Task: estimate the LAK ΔSCF on r²SCAN geometries result for a Ga atom (with a share of the trapped electrons; neighbours O at 1.83, 1.86 and 1.86 Å; nearest metal In at 2.76 Å; 1.73 Å from the defect) at an O vacancy (charge 0; the missing O was bonded to 2 In and 1 Ga; nearest metals In at 1.6 Å, Ga at 1.7 Å, In at 2.2 Å, In at 3.1 Å and Zn at 3.5 Å) in amorphous In-Ga-Zn oxide (In:Ga:Zn = 3:1:1) (remark: not checked against measurements; a learned potential made the glass).
Answer: Ga 2p core-level binding energy shift relative to the Ga average in the defect-free film -0.41 eV

Q: What does r²SCAN on HSE06 geometries give for a silver-for-hafnium substitution in monoclinic HfO2 (charge +2, spin 1/2, about C1 symmetry, nucleus: Hf with 7 O at 2.02 to 2.24 Å, 2.15 Å from the atom with the most spin) (remark: the isotropic part lacks core polarization)?
A: The isotropic component of the ¹⁷⁷Hf hyperfine tensor is -17.9 MHz and the dipolar ¹⁷⁷Hf hyperfine coupling constant T (A∥ = a_iso + 2T) is 0.45 MHz.

Q: What does PBEsol ΔSCF on r²SCAN geometries give for the tantalum–vacancy complex (Ta_Mo–V_S) in molybdenite (MoS2) (#194) (2H polytype, at the measured lattice, charge -1, atom: S with 2 Mo at 2.38 Å and 1 Ta at 2.41 Å, 2.4 Å from the defect) (remark: such values missed their lab check, which had only other elements)?
A: The E_B(S 2p) − E_B(S 2p, perfect crystal) is -0.67 eV.

Q: What does RPBE on r²SCAN geometries give for Pd interstitial in a-W64B20N16 (relaxed from the largest voids, mean over sites) (remark: not checked against measurements; a learned potential made the glass)?
A: The solution energy referenced to bulk Pd is 0.76 eV.